First-principles data

* RuNiSi<sub>4</sub> (P4/mmm): PBE formation energy -0.34 eV/atom
* CoPtGeSi (Pm): PBE formation energy -0.45 eV/atom
* HfTa<sub>2</sub>N<sub>3</sub> (P2/m): SCAN (remark: doubtful: it includes the strain energy of another functional's geometry) formation energy -1.26 eV/atom
* InGaAlN3 (P3m1): LDA formation energy -0.83 eV/atom
* Cu<sub>3</sub>Hg<sub>3</sub>P<sub>4</sub> (P-43m): PBEsol formation energy 0.22 eV/atom
* Li<sub>3</sub>ScAs<sub>2</sub>Mo<sub>2</sub>O<sub>14</sub> (P-1): PBE formation energy -2.01 eV/atom
* TaSiC<sub>2</sub> (P3m1): SevenNet-0 (machine-learned potential) formation energy -0.13 eV/atom
* trigonal NaLiAu2Te2 (P-3m1, no. 164): PBE formation energy -0.51 eV/atom
* orthorhombic La3CrGeSi (Pnma, no. 62): PBE formation energy -0.45 eV/atom
* double perovskite Sr<sub>2</sub>IrCoO<sub>6</sub> (I4/m): optB88-vdW (remark: doubtful: it includes the strain energy of another functional's geometry) formation energy -2.05 eV/atom
* AgVP<sub>2</sub> (R-3m): TPSS (remark: doubtful: it includes the strain energy of another functional's geometry) formation energy -0.17 eV/atom
* ordered ScTe<sub>0.5</sub>Se<sub>0.5</sub> (P3m1): rev-vdW-DF2 formation energy -1.27 eV/atom